Computed values

HISS predicts that Sn on Ga's site near the interface of amorphous Al2O3 on amorphous InGa3Zn2O8 (0.7 Å into the amorphous InGa3Zn2O8 from interface 1, at a site bonded to 4 O) (remark: one site in one model; a metastable level in HSE06; the glass itself may hold the carrier; includes a wider rearrangement of the stack; not converged with the cell's size; the same calculation in HSE06 missed its lab check) has an E(0/-1) − EV, with EV of amorphous InGa3Zn2O8 of 2.94 eV. TASK predicts that substitutional carbon (C_O) with additional hydrogen near the a-HfO2/a-InGa3Zn2O8 heterointerface (0.1 Å from interface 1 on the amorphous HfO2 side) (remark: one site in one model; the glass itself may hold the carrier; the passivant doesn't stay bonded at the defect; includes a wider rearrangement of the stack; its depth differs with its charge; the same calculation in HSE06 missed its lab check) has an E(+7/+5) − EV, with EV of amorphous InGa3Zn2O8 of 1.72 eV.